Calculated properties

SrSc2ThO6 in Pmc2_1, orthorhombic was studied in r2SCAN, where its mass density equals 6.34 g/cm³, its energy relative to competing phases equals 26 meV atom⁻¹ and its cohesive energy equals 7.07 eV atom⁻¹.
Sc2HfAu4Al2 in Amm2 (no spin) was studied in r2SCAN, where its atomic volume equals 18.4 Å³ per atom.
Within r²SCAN+rVV10, RbCrS2 in R-3m, rhombohedral (remark: the magnetic order is undecided) is found to have a magnetic moment per atom of 0.75 μB/atom.
CsCoFeO4 in P222_1, orthorhombic was studied in r²SCAN+U, where its maximum on-site magnetic moment equals 3.56 μ_B, its J_s equals 0.00 T and its energy by which FM order is favored over the best competing order equals -566 meV per magnetic atom.
Within vdW-DF3-opt2, AuIrS2 in R-3m, rhombohedral is found to have an E_form of -0.35 eV atom⁻¹.
Within r²SCAN+rVV10, BaRu2O5F2 in C2 is found to have an atomic volume of 15.9 Å³ per atom.
Within vdW-DF-cx, Bi4GeTe7 in P-3m1, trigonal is found to have an atomic volume of 32.5 Å³ per atom.
Within r²SCAN+D4, Mo3Te3S in R-3, rhombohedral is found to have an E_form of -0.40 eV atom⁻¹.
Within r2SCAN, Mg5Ag in P6_3/mmc, hexagonal is found to have an E_form of -0.02 eV atom⁻¹.
Li2CaTiO4 in I-42m, tetragonal was studied in HSE06, where its E_form equals -2.80 eV atom⁻¹.
Within PBE, Li10Be2O7 in P-1, triclinic is found to have a mass density of 2.11 g/cm³, an energy relative to competing phases of 45 meV atom⁻¹ and a cohesive energy of 4.37 eV atom⁻¹.
Within r²SCAN+rVV10, SrC2O2N2 in P2_1/c, monoclinic is found to have an E_form of -1.33 eV atom⁻¹.
Within r2SCAN, Gd2N2H in Cm is found to have a maximum on-site magnetic moment of 6.92 μ_B, a J_s of 0.00 T and an energy by which FM order is favored over the best competing order of -1 meV per magnetic atom.
MgPtSi in Pnma, orthorhombic was studied in r2SCAN, where its magnetic moment per atom equals 0.00 μB/atom.
SrRh3O6 in P-31m, trigonal was studied in r2SCAN, where its E_form equals -1.38 eV atom⁻¹.
RhGe2Se6 in P-31m, trigonal was studied in r2SCAN, where its relative contribution of selenium p orbitals to the density of states at the Fermi energy equals 82 %.
Within HSE06+D3, LuOCl in P4/nmm, tetragonal is found to have a magnetic moment per atom of 0.00 μB/atom.
Within r2SCAN, LiLuPb in P-62m is found to have an atomic volume of 23.0 Å³ per atom.
Within r2SCAN, YbMn2Si2 in I4/mmm, tetragonal is found to have a theoretical E_g of 0.00 eV.
BaCrCoP2 in I-4m2 was studied in r2SCAN, where its E_form equals -0.86 eV atom⁻¹.
AgGaO2 in Pna21 was studied in PBE, where its E_form equals -1.14 eV atom⁻¹.
Within r²SCAN+rVV10, TaPb7S2 in P-6m2, hexagonal is found to have an E_form of -0.39 eV atom⁻¹.
Hf4CoP in P4/nbm, tetragonal was studied in r2SCAN, where its atomic volume equals 17.9 Å³ per atom.
Na5Cd4Pb11 in P4/mmm, tetragonal was studied in r2SCAN, where its E_form equals -0.14 eV atom⁻¹.
Within r2SCAN, MnInO3 in Cc, monoclinic is found to have an atomic volume of 11.3 Å³ per atom.
Within HSE06, TlCoCl3 in Pnma, orthorhombic is found to have a magnetic moment per atom of 0.60 μB/atom.
Mg2NiGe in P6_3/mmc, hexagonal was studied in r2SCAN, where its atomic volume equals 16.9 Å³ per atom.
Within r²SCAN+rVV10, Cu3Ni2S12 in P2/m, monoclinic is found to have an E_form of -0.24 eV atom⁻¹.
Within r²SCAN+rVV10, LaScMoO6 in P21212 is found to have an E_form of -3.18 eV atom⁻¹.
Within PBE, Nb2BS in P63/mmc is found to have an elastic shear modulus of 118 GPa and a Young modulus of 292 GPa.
Sc3Ni9In4 in Pm-3m, cubic was studied in r2SCAN, where its magnetic moment per atom equals 0.00 μB/atom.
NaCuNiF6 in R3, rhombohedral was studied in r²SCAN+U, where its magnetic moment per atom equals 0.00 μB/atom.